Formula; Method; Remark; Result
cubic CdSe(100)/CdSnAs2(100), lattice match 3; r²SCAN+rVV10 with HSE06 band edges; not checked against measurements; "Ev(CdSe) - Ev(CdSnAs2) -1.20 eV; Ec(CdSe) - Ec(CdSnAs2) 0.00 eV"
CdSnAs2(100)/cubic CuI(100), lattice match 2; r²SCAN+rVV10 with HSE06 band edges; not checked against measurements; "Ev(CdSnAs2) - Ev(CuI) 0.77 eV; Ec(CdSnAs2) - Ec(CuI) -1.60 eV"
Na2Se(111)/CdSiAs2(110); r²SCAN+rVV10 with HSE06 band edges; -; "Ev(Na2Se) - Ev(CdSiAs2) -0.28 eV; Ec(Na2Se) - Ec(CdSiAs2) 1.22 eV"
cubic ZnS(110)/MgSiN2(010); r²SCAN+rVV10 with HSE06 band edges; -; "Ev(ZnS) - Ev(MgSiN2) 0.46 eV; Ec(ZnS) - Ec(MgSiN2) -1.73 eV"
HfSiO4(100)/KMgF3(100); r²SCAN+rVV10 with HSE06 band edges; -; "Ev(HfSiO4) - Ev(KMgF3) 2.04 eV; Ec(HfSiO4) - Ec(KMgF3) -0.46 eV"
SnO(001)/LiAlSi(100); r²SCAN+rVV10 with HSE06 band edges; -; "Ev(SnO) - Ev(LiAlSi) -0.07 eV; Ec(SnO) - Ec(LiAlSi) -0.29 eV"
Sr2Ta2O7(010)/Ag2SeO4(011); r²SCAN+rVV10 with HSE06 band edges; -; "Ev(Sr2Ta2O7) - Ev(Ag2SeO4) -1.12 eV; Ec(Sr2Ta2O7) - Ec(Ag2SeO4) 1.21 eV"
RbSmO2(0001)/NaBr(100); r²SCAN+rVV10 with HSE06 band edges; 4f levels left out; "Ev(RbSmO2) - Ev(NaBr) 4.46 eV; Ec(RbSmO2) - Ec(NaBr) 4.00 eV"
InGa3N4(010) [wurtzite (11-20)]/Si(100); r²SCAN+rVV10 with HSE06 band edges; -; "Ev(InGa3N4) - Ev(Si) -1.77 eV; Ec(InGa3N4) - Ec(Si) -0.70 eV"
Sr2B2O5(001)/CdZnTe2(100) [zincblende (110)]; r²SCAN+rVV10 with HSE06 band edges; -; "Ev(Sr2B2O5) - Ev(CdZnTe2) -2.16 eV; Ec(Sr2B2O5) - Ec(CdZnTe2) 2.48 eV"
AgI(110)/CaF2(110); r²SCAN+rVV10 with HSE06 band edges; -; "Ev(AgI) - Ev(CaF2) 4.08 eV; Ec(AgI) - Ec(CaF2) -3.14 eV"
R3m MoS2(0001) on F-43m SiC(111)B; r²SCAN+rVV10 with HSE06 band edges; -; "Ev(MoS2) - Ev(SiC) 0.08 eV; Ec(MoS2) - Ec(SiC) -0.74 eV"
ZnSiAs2(100)/AlGaAs2(001) [zincblende (100)], lattice match 4; r²SCAN+rVV10 with dielectric-dependent hybrid r²SCAN band edges; not checked against measurements; "Ev(ZnSiAs2) - Ev(AlGaAs2) 0.20 eV; Ec(ZnSiAs2) - Ec(AlGaAs2) 0.12 eV"
KPrS2(0001)/LuVO4(100); r²SCAN+rVV10 with HSE06 band edges; 4f levels left out; "Ev(KPrS2) - Ev(LuVO4) 3.58 eV; Ec(KPrS2) - Ec(LuVO4) 2.23 eV"
SiO2(100) [I-42d]/AlGaAs2(100) [zincblende (110)]; r²SCAN+rVV10 with HSE06 band edges; -; "Ev(SiO2) - Ev(AlGaAs2) -4.22 eV; Ec(SiO2) - Ec(AlGaAs2) 1.86 eV"
I-42d MgGeP2(100) on R-3m CaCN2(01-12); r²SCAN+rVV10 with HSE06 band edges; -; "Ev(MgGeP2) - Ev(CaCN2) 1.64 eV; Ec(MgGeP2) - Ec(CaCN2) -1.13 eV"